First-principles data

crystal  system  functional  remark  result
a-MoO3 surface (4.1 OH nm⁻²) representing the native oxide of molybdenum  reaction MoOCl4 → MoOCl3* + Cl*, simulation cell cross-section 1.46 nm²  optB88-vdW//r2SCAN+rVV10  r2SCAN+rVV10 missed its lab check on barriers; from a constrained structure, not a true saddle; one patch of a glass that a learned potential made  reaction barrier from the adsorbed state 0.66 eV; transition-state energy relative to the separated reactants -0.32 eV
O-precovered Ru(0001) (0.25 ML, hcp sites, 2×2)  O atom (bonded to H and C, and to Ru of the surface; donating an H bond to O) of intact adsorbed MeOH, 0.99 nm⁻² coverage  RPBE ΔSCF on r2SCAN+rVV10 geometries  -  O 1s XPS peak position on a Fermi-referenced binding-energy scale calibrated with one measured line 533.23 eV
polar orthorhombic (Pca21) Hf0.5Zr0.5O2 with Sc on 6.25% of the cation sites, compensating vacancies on 1.56% of the O sites and uncompensated vacancies on 3.12% of the O sites  stress-free, one quasi-random Hf15Zr15Sc2O61 cell, uniform polarization reversal with oxygen crossing the cation planes, through Pbcm  r2SCAN  the same calculation in r2SCAN+rVV10 missed its lab check; real films switch at far lower fields  E_c,int from the path's maximum slope, forward direction 16.5 MV/cm; E_c,int from the path's maximum slope, backward direction 15.8 MV/cm
metal-insulator-metal stack of amorphous HfO2 and amorphous SiO2 with TiN(001) electrodes (oxygen excess of 1.7 nm⁻²)  O atom (bonded to 2 Si at 1.60 to 1.63 Å with an angle of 156°; 2.5 Å from the defect's centre; 4.5 Å into the amorphous SiO2 from the electrode's outer plane) at F on O's site (2.1 Å into the amorphous SiO2 from the electrode's outer plane) in a stack  PBEsol ΔSCF on r2SCAN geometries  atoms' shifts narrowly missed their lab check; one small model of the interface; the oxide's binding energies are probably too high  Fermi-level-referenced O 1s binding energy (calibrated with one measured line) 533.11 eV